Calculated properties

Sn(NMe2)4 adsorbed on Ru(0001), with a quarter layer of O in hcp hollows (2×2), coverage 0.99 per nm², intact by rev-vdW-DF2 (remark: at best metastable, as a reacted form is lower in r2SCAN+rVV10; a bond of the surface opens) -> shortest N_ads–Ru_surf bond distance 2.15 angstrom